Calculated properties

zinc-blende boron nitride, native B interstitial, charge 0, spin 1/2, about C2v symmetry, nucleus: B with 4 N at 1.43 to 1.60 Å, 1.43 Å from the atom with the most spin, mean of 2 alike; r²SCAN on HSE06 geometries; ¹¹B nuclear quadrupole coupling eQV_zz/h 0.73 MHz; local spin population from Voronoi analysis -0.006 electrons
4H-SiC (P63mc), B on C's site, 4H polytype, charge +1, spin 1, on the quasi-cubic site of C, about Cs symmetry, nucleus: B with 4 Si at 1.93 to 2.01 Å, part of the defect and with the most spin; hybrid DFT (HSE06) (remark: the ground state is unsure); ¹¹B nuclear quadrupole coupling eQV_zz/h -1.96 MHz; nuclear quadrupole coupling asymmetry η 0.10; local spin population from Voronoi analysis 0.582 electrons; site-projected net spin of s character (PAW sphere) 0.016 electrons; l = 1 component of the spin population in the atom's PAW sphere 0.338 electrons
alpha-quartz silicon(IV) oxide (No. 154), B interstitial, charge +2, spin 1/2, about C1 symmetry, nucleus: B with 3 O at 1.48 to 1.54 Å and 1 Si at 2.33 Å, part of the defect and with the most spin; r²SCAN on HSE06 geometries (remark: this charge is never the stable one); ¹¹B nuclear quadrupole coupling eQV_zz/h -1.96 MHz; local spin population from Voronoi analysis 0.726 electrons
β-trisilicon tetranitride, H interstitial complexed with a B-for-Si substitution, charge -1, spin 1/2, about C1 symmetry, nucleus: B with 4 N at 1.60 to 1.62 Å, part of the defect, 2.94 Å from the atom with the most spin; hybrid DFT (HSE06) (remark: this charge is never the stable one); ¹¹B nuclear quadrupole coupling eQV_zz/h -0.30 MHz; nuclear quadrupole coupling asymmetry η 0.55; local spin population from Voronoi analysis 0.000 electrons
Si (elemental silicon), substitutional Pt dopant complexed with a substitutional B dopant, charge 0, spin 1/2, about C3v symmetry, nucleus: B with 3 Si at 2.06 to 2.07 Å and 1 Pt at 2.16 Å, part of the defect and with the most spin; r²SCAN on HSE06 geometries; ¹¹B nuclear quadrupole coupling eQV_zz/h 0.21 MHz; local spin population from Voronoi analysis 0.247 electrons